DFT results

Within r2SCAN meta-GGA, Ca₃Pd₂ in R3̄ is found to have a plasma energy ħω_p of 2.7 eV, a root-mean-square Fermi velocity of 0.44 ×10⁶ m/s, a ħω_ln of 11 meV, a coupling-weighted RMS phonon energy of 14 meV, an electron-phonon coupling constant λ times mean square phonon energy of 28 meV² and a λ-weighted median phonon energy of 10 meV.
Within r2SCAN meta-GGA, W₂C in Pbcn is found to have an a-axis plasma energy of 5.5 eV, a plasma energy ħω_p in the b direction of 4.3 eV and a plasma frequency ωp along c of 5.2 eV.
Within PBEsol+SOC, YTaB₄ in P6/mmm is found to have a plasma energy ħω_p of 4.4 eV, a root-mean-square Fermi velocity of 0.72 ×10⁶ m/s, a ħω_ln of 40 meV, a coupling-weighted RMS phonon energy of 57 meV, an electron-phonon coupling constant λ times mean square phonon energy of 620 meV² and a λ-weighted median phonon energy of 51 meV.
Within DFT (PBEsol), ScMnSi in P6̄2m is found to have a spin-resolved plasma frequency ωp (each spin) of 1.3 eV, a density of states at the Fermi level per spin of 0.37 per eV per atom, an EPC constant λ (each spin) of 0.43 and a transport EPC parameter in each spin channel of 0.44.
TiTaC2 in P4/mmm was studied in r2SCAN meta-GGA, where its a-axis plasma energy equals 6.4 eV and its plasma frequency ωp along c equals 6.4 eV.
Within r2SCAN meta-GGA, BaZn₃ in Pmmn is found to have a plasma energy ħω_p of 4.4 eV, a root-mean-square Fermi velocity of 0.54 ×10⁶ m/s, a ħω_ln of 8.6 meV, a coupling-weighted RMS phonon energy of 11 meV, an electron-phonon coupling constant λ times mean square phonon energy of 84 meV² and a λ-weighted median phonon energy of 8.4 meV.
Within PBEsol+SOC, Zr₂CuSb₃ in P4̄m2 is found to have a plasma energy ħω_p of 3.4 eV, a root-mean-square Fermi velocity of 0.40 ×10⁶ m/s, a sum of the spin-up and spin-down DOS at the Fermi energy of 0.59 per eV per atom, an electron–phonon coupling constant λ of 0.43, a transport EPC parameter of 0.47 and a phonon energy at 50% of the integrated transport EPC strength λtr of 13 meV.
Within r2SCAN meta-GGA, Nb₂Ge in I4/mcm is found to have a plasma energy ħω_p of 3.3 eV, a root-mean-square Fermi velocity of 0.33 ×10⁶ m/s, a sum of the spin-up and spin-down DOS at the Fermi energy of 0.67 per eV per atom, an electron–phonon coupling constant λ of 0.72, a transport EPC parameter of 0.71 and a phonon energy at 50% of the integrated transport EPC strength λtr of 16 meV.